Calculated properties

| formula | symmetry | theory | computed least direct gap [eV] |
|---|---|---|---|
| Mo2InKO8 | R-3, No. 148 | DFT-HSE06 | 5.41 |